Calculated properties

Calculations on O* on Ge(100)-(2×1) (1 OH + 1 H per dimer, all OH on the same side of the row) (surface coverage 0.78 /nm²) with r2SCAN+rVV10 (remark: a bond of the surface opens) yield a min. d(O–Ge), adsorbate O to surface Ge of 1.79 angstrom.
With r2SCAN+rVV10, we obtain for atomic O on adsorbate-free rutile GeO2(110) (surface coverage 0.93 /nm²) a min. d(O–Ge), adsorbate O to surface Ge of 1.92 angstrom and a shortest O–O adsorbate–surface bond of 1.48 angstrom.